Calculated properties

DFT-LDA run on S1 Se2 (C2) finished: CBM effective mass = 0.13 m_e
GGA-PBE run on lanthanum scandium oxide (P21/m) finished: CBM effective mass = 0.73 m_e
rev-vdW-DF2 run on ordered SnS0.5Se0.5 (Amm2), 2D slab, 2L finished: CBM effective mass = 0.11 m_e
GGA-PBE run on Al4 As3 O16 P1 (I-4) finished: CBM effective mass = 0.66 m_e